DFT results

| formula | method | remark | result | observed |
|---|---|---|---|---|
| tetragonal AlInP2(100) [zincblende (110)] on top of trigonal CaZn2P2(10-11) | r²SCAN+rVV10 with HSE06 band edges | - | valence band offset E_v(AlInP2) − E_v(CaZn2P2) -0.70 eV; conduction band offset E_c(AlInP2) − E_c(CaZn2P2) -0.01 eV | - |
| tetragonal CuAlSe2(110) on top of cubic AlP(110) | DFT-HSE06 | - | valence band offset E_v(CuAlSe2) − E_v(AlP) 0.33 eV | - |
| sulvanite-type Cu3VSe4(110) on top of cubic InSb(110) | r²SCAN+rVV10 with HSE06 band edges | - | valence band offset E_v(Cu3VSe4) − E_v(InSb) -0.42 eV; conduction band offset E_c(Cu3VSe4) − E_c(InSb) 1.19 eV | - |
| layered LiNbO2(0001) on top of rhombohedral La4Ti3O12(0001) | r²SCAN+rVV10 with HSE06 band edges | - | valence band offset E_v(LiNbO2) − E_v(La4Ti3O12) 3.69 eV; conduction band offset E_c(LiNbO2) − E_c(La4Ti3O12) 1.56 eV | - |
| γ-AgI(110) on top of chalcopyrite AgInTe2(110) | r²SCAN+rVV10 with dielectric-dependent hybrid r²SCAN band edges | not checked against measurements | valence band offset E_v(AgI) − E_v(AgInTe2) -0.97 eV; conduction band offset E_c(AgI) − E_c(AgInTe2) 1.07 eV | - |
| rhombohedral CaCO3(21-34) on top of SiC(110) (F-43m) | r²SCAN+rVV10 with HSE06 band edges | - | valence band offset E_v(CaCO3) − E_v(SiC) -2.49 eV; conduction band offset E_c(CaCO3) − E_c(SiC) 2.42 eV | - |
| wurtz-stannite Cu2CdSiS4(010) on top of GaSe(0001) (P6_3/mmc) | r²SCAN+rVV10 with HSE06 band edges | - | valence band offset E_v(Cu2CdSiS4) − E_v(GaSe) -0.27 eV; conduction band offset E_c(Cu2CdSiS4) − E_c(GaSe) 0.30 eV | - |
| cubic CuBr(110) on top of cubic GaAs(110) | r²SCAN+rVV10 with dielectric-dependent hybrid r²SCAN band edges | not checked against measurements | valence band offset E_v(CuBr) − E_v(GaAs) -0.78 eV; conduction band offset E_c(CuBr) − E_c(GaAs) 0.55 eV | the interface of GaAs with CuBr: valence band offset 0.85 eV (GaAs's edge is the higher, photoemission), conduction band offset 0.74 eV (CuBr's edge is the higher, photoemission) |
| hexagonal InN(11-20) on top of tetragonal GeO2(110) | r²SCAN+rVV10 with HSE06 band edges | - | valence band offset E_v(InN) − E_v(GeO2) 1.31 eV; conduction band offset E_c(InN) − E_c(GeO2) -1.76 eV | - |
| cubic GeTe(100) on top of tetragonal NdOBr(001) | r²SCAN+rVV10 with HSE06 band edges | 4f levels left out | valence band offset E_v(GeTe) − E_v(NdOBr) 3.55 eV; conduction band offset E_c(GeTe) − E_c(NdOBr) -1.66 eV | - |
| trigonal BaMg2Bi2(0001) on top of β-Mg2V2O7(001) | r²SCAN+rVV10 with HSE06 band edges | - | valence band offset E_v(BaMg2Bi2) − E_v(Mg2V2O7) 4.14 eV; conduction band offset E_c(BaMg2Bi2) − E_c(Mg2V2O7) 0.49 eV | - |
| C-type Gd2O3(110) on top of cubic SrTiO3(110) | r²SCAN+rVV10 with HSE06 band edges | 4f levels left out | valence band offset E_v(Gd2O3) − E_v(SrTiO3) 0.76 eV; conduction band offset E_c(Gd2O3) − E_c(SrTiO3) 2.82 eV | - |